Computed values

- Mn5Fe [P-62m], +2.25% shear strain between [11-20] and [1-100]: PET-OMat-S (machine-learned potential) E(ε) − E(0) 1.748 meV atom⁻¹, shear stress 2.238 GPa
- CrAl2ScN [P4/mmm]: HSE06 (remark: doubtful: it relaxed to a cell whose proportions differ from the given one's by over 8%) net magnetic moment μ 0.50 μB per atom
- CaZrP2O8 [P-3m1]: SevenNet-0 (machine-learned potential) arithmetic mean of the Voigt and Reuss shear moduli 32.17 GPa, polycrystalline Young's modulus (Hill) 83.15 GPa, elastic constant C11 152.7 GPa, elastic constant C12 91.92 GPa, elastic constant C13 25.51 GPa, elastic constant C33 77.24 GPa
- LiKSSe4 [I-4]: MS-B86bl (remark: doubtful) harmonic mean of the directional hole effective masses 1.712 m_0